crystal	space group	case	method	remark	result
In3AlN3P	P3m1	C_N (next to 1 Al), 1 in 12	LDA	-	density of states N(E) averaged over approximately EF ± 0.4 eV 0.077 states/eV per atom
V3Ag2 intermetallic	Fmmm	-	PBEsol	doubtful: it relaxed to a cell whose proportions differ from the given one's by over 8%	density of states N(E) averaged over approximately EF ± 0.4 eV 0.829 states/eV per atom
SrY2Al9 intermetallic	R-3m	-	MS0	-	density of states N(E) averaged over approximately EF ± 0.4 eV 0.402 states/eV per atom
CoTeS2	R-3m	-	LDA	-	density of states N(E) averaged over approximately EF ± 0.4 eV 0.521 states/eV per atom
Ta7W intermetallic	Cmmm	-	PBEsol	-	density of states N(E) averaged over approximately EF ± 0.4 eV 1.202 states/eV per atom
α-TiPt	-	Zr_Ti, 6.25% Zr	PBEsol	-	density of states N(E) averaged over approximately EF ± 0.4 eV 0.981 states/eV per atom
titanium molybdenum silicide (Ti4Mo2Si5)	C2/c	Sb_Si (next to 4 Mo, 3 Si and 3 Ti), 1 in 20	TM	-	density of states N(E) averaged over approximately EF ± 0.4 eV 0.513 states/eV per atom
Ti2Pt3Ni3 intermetallic	Pmmm	neutral Ti_Pt (next to 6 Ni, 2 Pt and 4 Ti), 32-atom cell	vdW-DF2	-	density of states N(E) averaged over approximately EF ± 0.4 eV 0.615 states/eV per atom; spin polarization near the Fermi level 0.72 %; net μ_spin per cell 0.903 μ_B; highest spin magnetic moment among all atomic sites 0.369 μ_B
bismuth selenide (Bi3Se4)	R-3m	-	PBEsol+D3(BJ)	-	density of states N(E) averaged over approximately EF ± 0.4 eV 0.361 states/eV per atom
La2Fe3 intermetallic	P-3m1	Mo_Fe (6-fold site), 1 in 18	PBEsol	-	density of states N(E) averaged over approximately EF ± 0.4 eV 1.266 states/eV per atom; spin polarization near the Fermi level -0.70 %; net μ_spin per cell 20.46 μ_B; highest spin magnetic moment among all atomic sites 1.693 μ_B
Ag5In2Sn intermetallic	Pmmm	-	HSE12s	doubtful: the k-mesh, or the interpolation on it, may be too coarse	density of states N(E) averaged over approximately EF ± 0.4 eV 0.289 states/eV per atom
La2Pd4AgSi3	P-4m2	Sb substituting for Si (4-fold site), 1 in 12	r²SCAN	-	density of states N(E) averaged over approximately EF ± 0.4 eV 0.516 states/eV per atom
Ta2PtAl3 intermetallic	R-3m	neutral N_i, 24-atom cell	AM05	-	density of states N(E) averaged over approximately EF ± 0.4 eV 0.391 states/eV per atom
cobalt gallium germanide (Co2Ga2Ge)	P-3m1	-	r²SCAN	-	density of states N(E) averaged over approximately EF ± 0.4 eV 0.613 states/eV per atom
barium strontium magnesium silicide (BaSrMg2Si2)	P4mm	-	r²SCAN	-	density of states N(E) averaged over approximately EF ± 0.4 eV 0.101 states/eV per atom
AlB2-type YB2	-	Cr_Y, 1 in 8	r²SCAN	-	density of states N(E) averaged over approximately EF ± 0.4 eV 0.247 states/eV per atom; spin polarization near the Fermi level -12.93 %; net μ_spin per cell 1.345 μ_B; highest spin magnetic moment among all atomic sites 2.603 μ_B
Mg7Ga4	P-6m2	Sn substituting for Ga (11-fold site), 1 in 12	HSE06	-	density of states N(E) averaged over approximately EF ± 0.4 eV 0.263 states/eV per atom
MgAgPdAl2	P-1	-	PBEsol	-	density of states N(E) averaged over approximately EF ± 0.4 eV 0.272 states/eV per atom; mixing enthalpy with respect to C2/m MgAg2Al2 and C2/m MgPd2Al2 -18.88 meV atom⁻¹
scandium palladium telluride (ScPd5Te)	P4/mmm	-	PBEsol	-	density of states N(E) averaged over approximately EF ± 0.4 eV 0.372 states/eV per atom
TiNb2Ru4Al intermetallic	R-3m	-	r2SCAN+rVV10	-	density of states N(E) averaged over approximately EF ± 0.4 eV 0.524 states/eV per atom
Ba2Pt3AuGa4	P-4m2	neutral Pt vacancy (5-fold site), 30-atom cell	r2SCAN+SOC	-	density of states N(E) averaged over approximately EF ± 0.4 eV 0.501 states/eV per atom
Cs2TaBr2Cl2I2	Fmmm	-	HSE12s	doubtful: a missing or small moment may come from starting with too little spin, or none	density of states N(E) averaged over approximately EF ± 0.4 eV 0.313 states/eV per atom
ScNi2Pt2Au intermetallic	Imm2	-	SCAN+rVV10	-	density of states N(E) averaged over approximately EF ± 0.4 eV 0.719 states/eV per atom
W3VS4Se4	Cm	neutral S_Se (site 4 of 4), 24-atom cell	rVV10	-	density of states N(E) averaged over approximately EF ± 0.4 eV 0.333 states/eV per atom
Nb3SiN	Cmcm	-	r2SCAN+SOC	doubtful: the average over energy may be far from the value at the Fermi level itself, and can even change the other way	density of states N(E) averaged over approximately EF ± 0.4 eV 0.430 states/eV per atom
ZrV4Mo intermetallic	F-43m	-	SG4	-	density of states N(E) averaged over approximately EF ± 0.4 eV 1.300 states/eV per atom
MnCo2CSn	P4/mmm	Ni substituting for Co, 1 in 12	HSE06	doubtful: the cells may be in different spin or electronic states, so their differences needn't come from the stated change	density of states N(E) averaged over approximately EF ± 0.4 eV 0.252 states/eV per atom; spin polarization near the Fermi level -24.43 %; net μ_spin per cell 29.14 μ_B; highest spin magnetic moment among all atomic sites 2.914 μ_B
TiCuAl4 intermetallic	I4/mmm	-	TASK	-	density of states N(E) averaged over approximately EF ± 0.4 eV 0.686 states/eV per atom
TaCoAl5	P4/mmm	Ir substituting for Co, 1 in 4	PBEsol	-	density of states N(E) averaged over approximately EF ± 0.4 eV 0.480 states/eV per atom
In5GaP2Sb4	P1	-	HSE03	-	density of states N(E) averaged over approximately EF ± 0.4 eV 0.041 states/eV per atom
Mo5RuAgAl intermetallic	Pmm2	-	PBEsol	doubtful: the average over energy may be far from the value at the Fermi level itself, and can even change the other way	density of states N(E) averaged over approximately EF ± 0.4 eV 0.622 states/eV per atom
AlB2-type TiB2	-	Ge_Ti, 1 in 8	rMS-RPBEl	-	density of states N(E) averaged over approximately EF ± 0.4 eV 0.220 states/eV per atom